First-principles data

Crystal & Case & Theory & Remark & Result \\
\hline
reaction Mo(N(CH3)2)2* + O* → Mo(CH3NCH2)(N(CH3)2)* + OH* on Mo(321) & - & r2SCAN+rVV10//rev-vdW-DF2 & the same calculation in rev-vdW-DF2 missed its lab check & E$_{act}$ vs. separately adsorbed reactants 1.21 eV \\
the reaction Si2H6* + I* → SiH3SiH2* + HI* on Si-terminated TaSi2(10-12) precovered with 6.5 I per nm² & 1.53 nm² cell & rev-vdW-DF2 & this method missed its lab check on clean surfaces' barriers; the surface itself rearranges; an adsorbed state may be short-lived; the barrier may be too high, as the path starts above the reactants' lowest state; the layer rearranges into a higher form than its reference, and a lower one may exist; the search may have missed a lower arrangement of the layer; only an estimate, as no saddle converged & E$_{act}$ vs. separately adsorbed reactants 2.73 eV; reverse E$_{a}$ relative to isolated adsorbed products 1.93 eV \\
reaction Ru(tmm)(CO)3* + O* → Ru(tmm)(CO)2* + CO2* on Ru(0001) precovered with 10.1 O per nm² & 1.59 nm² cell, tmm: trimethylenemethane & RPBE//rev-vdW-DF2 & the barrier may be far too high, as the path may not begin at the reactant's lowest pose; the barrier may be too low, as DFT didn't follow the whole path; DFT didn't follow the whole path & E$_{act}$ vs. separately adsorbed reactants 1.77 eV \\
reaction Ir(Me-amd)* + O* → Ir(CH3NC(CH3)NCH2)* + OH* on Ir(111) & Me-amd: N,N'-dimethylacetamidinate & optB88-vdW//rev-vdW-DF2 & the same calculation in rev-vdW-DF2 missed its lab check & E$_{act}$ vs. separately adsorbed reactants 1.36 eV \\
the reaction TiF4* + H* → TiF3* + HF* on Si-terminated C49-TiSi2(021) (axes a < c < b) & - & rev-vdW-DF2 & this method missed its lab check; only an estimate, as no saddle converged & E$_{act}$ vs. separately adsorbed reactants 1.80 eV \\
the reaction Co(acac)* + O* → Co(CH3C(O)CHC(CH2)O)* + OH* on Co(0001) & acac: acetylacetonate & optB88-vdW//rev-vdW-DF2 & the same calculation in rev-vdW-DF2 missed its lab check; the barrier may be too low, as DFT didn't follow the whole path & E$_{act}$ vs. separately adsorbed reactants 1.03 eV \\
the reaction Al(C2H5)2* + TiCpCl3* → Al(C2H5)2Cl* + TiCpCl2* on Al-terminated Al3Ti(110) & - & RPBE//rev-vdW-DF2 & a lower minimum lies just before the saddle & E$_{act}$ vs. separately adsorbed reactants 0.50 eV \\
H* + Co(CH$_{2}$CHCH$_{2}$)(CO)$_{3}$* → CH$_{3}$CHCH$_{2}$* + Co(CO)$_{3}$* on Si-terminated CoSi$_{2}$(111) & - & optB88-vdW//rev-vdW-DF2 & the same calculation in rev-vdW-DF2 missed its lab check; an adsorbed state has a lower form, perhaps behind a barrier; the path may rise further; a lower path, on which other bonds change too, may exist; only an estimate, as no saddle converged & E$_{act}$ vs. separately adsorbed reactants 0.92 eV \\
the reaction Al(CH3)2BrCl* + ScBr2* → Al(CH3)BrCl* + Sc(CH3)Br2* on Al/Sc-terminated Al3Sc(111) & - & optB88-vdW//rev-vdW-DF2 & the same calculation in rev-vdW-DF2 missed its lab check; the saddle is only one stage's, and another may be higher; DFT didn't follow the whole path & E$_{act}$ vs. separately adsorbed reactants 0.96 eV \\
elementary step CH$_{3}$C(CH$_{2}$)NC* + O* → CH$_{3}$C(CH)NC* + OH* on Ni(111) & - & RPBE//rev-vdW-DF2 & - & E$_{act}$ vs. separately adsorbed reactants 0.88 eV \\
reaction MoCp(NH)* + H* → Mo(NH)* + CpH* on Mo/N-terminated β-Mo2N(001) & - & rev-vdW-DF2 & this method missed its lab check; the saddle is only one stage's, and another may be higher; the barrier may be too low, as DFT didn't follow the whole path; DFT didn't follow the whole path; the saddle is mainly another motion than the bond's breaking & E$_{act}$ vs. separately adsorbed reactants 2.44 eV \\
the reaction Mo(Cp)* + H* → Mo* + CpH* on Mo/Si-terminated tetragonal MoSi2(110) & - & optB88-vdW//rev-vdW-DF2 & the same calculation in rev-vdW-DF2 missed its lab check; the saddle has no imaginary mode on a rigid slab; the saddle is only one stage's, and another may be higher; DFT didn't follow the whole path & E$_{act}$ vs. separately adsorbed reactants 2.12 eV \\
step in which adsorbed SiH$_{4}$ and adsorbed Cl react to give adsorbed SiH$_{3}$ and adsorbed HCl on Ni/Si-terminated NiSi(111) & - & r2SCAN+rVV10//rev-vdW-DF2 & the same calculation in rev-vdW-DF2 missed its lab check; DFT didn't follow the whole path & E$_{act}$ vs. separately adsorbed reactants 1.31 eV \\
elementary step CHCHCO* + O* → CCHCO* + OH* on Rh(111) & - & optB88-vdW//rev-vdW-DF2 & the same calculation in rev-vdW-DF2 missed its lab check & E$_{act}$ vs. separately adsorbed reactants 1.41 eV \\
surface reaction Al(CH$_{3}$)$_{2}$Cl$_{2}$_ads + Cu_ads → Al(CH$_{3}$)Cl$_{2}$_ads + Cu(CH$_{3}$)_ads on Al-terminated θ-CuAl$_{2}$(001) & - & RPBE//rev-vdW-DF2 & the surface itself rearranges & E$_{act}$ vs. separately adsorbed reactants 0.84 eV \\
the reaction Al(CH3)2Cl2* + CoCl* → Al(CH3)Cl2* + Co(CH3)Cl* on Al/Co-terminated CoAl(110) & - & rev-vdW-DF2 & this method missed its lab check; a bond is so stretched that an adsorbate may be little more than its pieces; a pose with a barely broken bond is lower; the program warned about an electronic state; further bonds break past the saddle & E$_{act}$ vs. separately adsorbed reactants 0.73 eV \\